Calculated properties

* Na5Fe2(CO3)2(PO4)2 in Pm: r²SCAN+U ΔHf -2.14 eV atom⁻¹
* orthorhombic Ir-Zn compound Ir₃Zn in #44: r2SCAN meta-GGA ΔHf -0.12 eV atom⁻¹
* orthorhombic Ba-Ag-Al compound BaAg₃Al₂ in #63: r2SCAN meta-GGA ΔHf -0.29 eV atom⁻¹
* BaPr2In2O7 in P42/mnm: r2SCAN meta-GGA ΔHf -2.76 eV atom⁻¹
* monoclinic lead zirconium sulfide Pb₂Zr₃S₈ in #12: r²SCAN+rVV10 ΔHf -1.43 eV atom⁻¹
* trigonal cesium barium chromium hydride CsBaCrH₆ in #156: r2SCAN meta-GGA ΔHf -0.35 eV atom⁻¹
* Sc3Ga2Al in P4/mmm: r2SCAN meta-GGA ΔHf -0.57 eV atom⁻¹
* monoclinic cesium manganese indium bromide CsMn₂InBr₆ in #15: r²SCAN+U+rVV10 ΔHf -1.26 eV atom⁻¹
* orthorhombic Bi₆Ca₅O₈Br₁₂ in #71: r2SCAN meta-GGA ΔHf -1.84 eV atom⁻¹
* monoclinic YbK₃At₆ in #5: r²SCAN+rVV10 ΔHf -1.31 eV atom⁻¹
* Zn2Ga3Al in P21/m: r2SCAN meta-GGA ΔHf 0.07 eV atom⁻¹
* monoclinic cerium indium chloride CeIn₃Cl₆ in #14: r²SCAN+U ΔHf -1.63 eV atom⁻¹
* tetragonal GaRhNiLaAs in #129: r2SCAN meta-GGA ΔHf -0.91 eV atom⁻¹
* YPt2Au in I-4m2: r2SCAN meta-GGA ΔHf -0.91 eV atom⁻¹
* rhombohedral sodium bismuth indium sulfide Na₄Bi₃InS₈ in #166: r2SCAN meta-GGA ΔHf -0.92 eV atom⁻¹
* La2CuZn in P4/mmm: r2SCAN meta-GGA ΔHf -0.20 eV atom⁻¹
* Sr2Pd4SnGe3 in P-4m2: r2SCAN meta-GGA ΔHf -0.71 eV atom⁻¹
* AlTi3N4 in Pm-3m: r2SCAN meta-GGA ΔHf -1.70 eV atom⁻¹
* hexagonal Sc-Mn-Co compound Sc₂MnCo₃ in #194: r2SCAN meta-GGA ΔHf -0.26 eV atom⁻¹
* Li4AlNbO6 in C2: r2SCAN meta-GGA ΔHf -2.71 eV atom⁻¹
* NbW in Cmmm: r2SCAN meta-GGA ΔHf -0.04 eV atom⁻¹
* orthorhombic Tl₄I₃F in #71: r²SCAN+rVV10 ΔHf -0.95 eV atom⁻¹
* monoclinic potassium scandium uranium sulfide K₃ScU₂S₆ in #12: r²SCAN+rVV10 ΔHf -1.85 eV atom⁻¹
* IrPdIn2 in P4/mmm: r2SCAN meta-GGA ΔHf -0.36 eV atom⁻¹
* orthorhombic strontium zinc silicide Sr₂Zn₅Si in #63: r2SCAN meta-GGA ΔHf -0.28 eV atom⁻¹
* monoclinic sodium bismuth oxide Na₇BiO₆ in #12: r2SCAN meta-GGA ΔHf -1.46 eV atom⁻¹
* W3Mn3B4 in Amm2: r2SCAN meta-GGA ΔHf -0.40 eV atom⁻¹
* monoclinic strontium palladium plutonium sulfide SrPdPuS₃ in #11: r2SCAN meta-GGA ΔHf -1.75 eV atom⁻¹
* orthorhombic La-Y-Cu compound LaYCu₁₀ in #47: r2SCAN meta-GGA ΔHf -0.17 eV atom⁻¹
* Ta5Nb5Rh2 in C2/m: r2SCAN meta-GGA ΔHf -0.20 eV atom⁻¹
* Rb2KCdCl5 in Immm: r²SCAN+rVV10 ΔHf -1.98 eV atom⁻¹
* orthorhombic iron rhodium sulfide Fe₈RhS₈ in #69: r2SCAN meta-GGA ΔHf -0.51 eV atom⁻¹